{"formula": "Ta6Nb5Rh", "sg": "Immm", "case": "(123) surface", "xc": "DFT (PBEsol)", "work function [eV]": 4.63}
{"formula": "Sc8RuAg2 intermetallic", "sg": "C2/m", "case": "(100) face", "xc": "r2SCAN meta-GGA", "work function [eV]": 3.08}
{"formula": "niobium copper silicide NbCuSi", "sg": "Pnma", "case": "(112) face", "xc": "r2SCAN meta-GGA", "work function [eV]": 4.67}
{"formula": "half-Heusler MgNiSb", "sg": "F-43m", "case": "(100) surface, no spin", "xc": "r2SCAN meta-GGA", "work function [eV]": 4.05}
{"formula": "MnAu intermetallic", "sg": "P4/mmm", "case": "(101) face", "xc": "r2SCAN meta-GGA", "work function [eV]": 4.31}
{"formula": "zirconium nickel germanide Zr2NiGe2", "sg": "C2/m", "case": "(20-1) face, no spin", "xc": "r2SCAN meta-GGA", "work function [eV]": 3.26}
{"formula": "lithium palladium antimonide Li3Pd4Sb", "sg": "I4/mmm", "case": "(114) face", "xc": "r2SCAN meta-GGA", "work function [eV]": 4.00}
{"formula": "ZrTiC", "sg": "Imma", "case": "(110) surface", "xc": "r2SCAN meta-GGA", "work function [eV]": 3.61}
{"formula": "Ca2Pd2Cd", "sg": "C2/c", "case": "(010) surface", "xc": "r2SCAN meta-GGA", "work function [eV]": 3.17}
{"formula": "Mg2Pd2Ga intermetallic", "sg": "C2/c", "case": "(110) face", "xc": "r2SCAN meta-GGA", "work function [eV]": 3.62}
{"formula": "Ta2Sn", "sg": "I4/mmm", "case": "(001) surface", "xc": "r2SCAN+rVV10", "work function [eV]": 4.73}
{"formula": "MgAg5Zn4", "sg": "P4/mmm", "case": "(105) surface", "xc": "r2SCAN meta-GGA", "work function [eV]": 4.52}
{"formula": "YAlGe", "sg": "Cmcm", "case": "(010) surface", "xc": "r2SCAN meta-GGA", "work function [eV]": 4.22}
{"formula": "titanium gallium carbide Ti6Ga2C", "sg": "P-3m1", "case": "(20-21) face", "xc": "r2SCAN meta-GGA", "work function [eV]": 4.01}
{"formula": "YZr2N2", "sg": "Immm", "case": "(011) surface", "xc": "r2SCAN meta-GGA", "work function [eV]": 3.56}
{"formula": "RbSc3Te4", "sg": "P63/mmc", "case": "(0001) surface", "xc": "r2SCAN+rVV10", "work function [eV]": 1.97}
{"formula": "erbium ruthenium carbide Er3RuC4", "sg": "Immm", "case": "(114) face", "xc": "r2SCAN meta-GGA", "work function [eV]": 2.98}
{"formula": "ScReAl intermetallic", "sg": "Imma", "case": "(031) face", "xc": "r2SCAN meta-GGA", "work function [eV]": 3.85}
{"formula": "Zr2Ni6Cu intermetallic", "sg": "C2/m", "case": "(13-1) face, no spin", "xc": "r2SCAN meta-GGA", "work function [eV]": 4.10}
{"formula": "titanium niobium carbide TiNb2C3", "sg": "C2/m", "case": "(131) face", "xc": "r2SCAN meta-GGA", "work function [eV]": 3.62}
{"formula": "Nb3W2Mo4 intermetallic", "sg": "P-3m1", "case": "(01-11) face", "xc": "r2SCAN meta-GGA", "work function [eV]": 3.66}
{"formula": "strontium tungsten oxide SrW2O6", "sg": "Pnma", "case": "(101) face", "xc": "r2SCAN meta-GGA", "work function [eV]": 2.23}
{"formula": "Ca2LaZn intermetallic", "sg": "Cmcm", "case": "(041) face", "xc": "r2SCAN+rVV10", "work function [eV]": 2.94}
{"formula": "tantalum nickel arsenide Ta2NiAs", "sg": "P21/m", "case": "(012) face, no spin", "xc": "DFT (PBEsol)", "work function [eV]": 4.39}